DFT results

We ran r2SCAN meta-GGA on η2-AlCu (remark: doubtful: it includes the strain energy of another functional's geometry) and found that its energy difference ΔE with respect to the P1̄ phase is -0.97 meV/atom.